Ru3Co2NiCu2 intermetallic (C222)
functional: r²SCAN+rVV10
density of states within about 0.4 eV of the Fermi level: 1.005 states/eV per atom
spin polarisation near the Fermi level: -16.43 %
largest spin moment on one atom: 1.947 μB